r2SCAN+rVV10 gives β-BBO (BaB2O4) a density of 3.92 g/cm³ and a cohesive energy of 6.67 eV/atom. Measurements on it find a density of 3.85 g/cm³ (β, 298 K).

r2SCAN+rVV10 gives As4 Cl1 Cu4 Hf8 Na1 Se2 Si8 Te2 [No. 129] a volume of 17.8 Å³/atom.

r2SCAN+rVV10 predicts that EuHg7Zn8Se8S8 [R3m] (remark: the magnetic order is undecided) has a largest atomic moment of 6.68 μB, a magnetisation of 0.10 T and a lead of parallel spins over the best other order of 0.0 meV per magnetic atom.

r2SCAN meta-GGA gives Ru2 Sb1 Ta1 Te1 Zr1 [No. 115] an electronic permittivity by r2SCAN of 16.72.

r2SCAN+rVV10 gives Ac1 As1 Se4 Sr4 [No. 129] a shear modulus of 33 GPa and a Young's modulus of 81 GPa.

r2SCAN+rVV10 gives F6 Hg2 K1 Rb1 [No. 26] a magnetic moment of 0.00 μB/atom.

r2SCAN meta-GGA predicts that Ca2 Fe2 K1 La2 O12 Sb1 Ti1 [No. 2] has an energy above competing phases of 26 meV/atom.

r2SCAN meta-GGA gives N7 Sr3 Zr4 [No. 11] a volume of 14.3 Å³/atom.